Simulation summary

Within r2SCAN+rVV10, Sn3WO6 (No. 15) is found to have a 46 component of the elastic stiffness tensor in Voigt notation of 2.5 GPa.